First-principles data

Calculations on the Ga$_\text{Ge}$-N$_\text{Ge}$ complex in Ge-I (at the measured lattice, charge -1, spin 1/2, about C3v symmetry, nucleus: Ge with 4 Ge at 2.45 to 2.46 Å, 8.27 Å from the atom with the most spin, mean of 6 alike) with hybrid DFT (HSE06) (remark: the cell is far too small for this state; sensitive to the k-mesh; the isotropic part lacks core polarization) yield an isotropic ⁷³Ge hyperfine coupling a of -12.7 MHz and an axial ⁷³Ge hyperfine coupling b (A∥ = a + 2b) of -0.25 MHz.